DFT results

Compound	Space group	Case	Functional	Remark	Square-wire resistivity at 295 K (5 nm wide) [μΩ cm]	Square-wire resistivity at 295 K (10 nm wide) [μΩ cm]	Square-wire resistivity at 295 K (20 nm wide) [μΩ cm]
AgPt5Si	P4/mmm, No. 123	(101) top surface, current in that plane and perpendicular to [010], single crystal with fully diffuse surfaces	r²SCAN + a Boltzmann size-effect model	not checked against measurements; its bulk resistivity comes from a calculation that missed its lab check	30.7	22.8	18.6